Rb2MgO2 in Ibam
functional: r2SCAN for the defects, against the other code's G0W0 band edges
p-type doping limit above G0W0's valence-band top: 0.56 eV
n-type doping limit below G0W0's conduction-band bottom: 1.52 eV